Calculated properties

compound  space group  method  net magnetization [μB per atom]
Cs2 H4 Mg1  No. 139  DFT (r2SCAN)  0.00
In2 Pt1  No. 225  DFT (r2SCAN)  0.00